Ta2Co3S8 (Pbam) was studied in r2SCAN, where its magnetic moment per atom equals 0.23 μ_B/atom. Within r2SCAN+U+rVV10, VK2Cl4F (P4/mmm) is found to have a magnetic moment per atom of 0.00 μ_B/atom. C3H7CoNO7 (P212121) was studied in r2SCAN+U+rVV10, where its magnetic moment per atom equals 0.00 μ_B/atom. Zn2MgLa4 (R-3m) was studied in r2SCAN, where its magnetic moment per atom equals 0.06 μ_B/atom.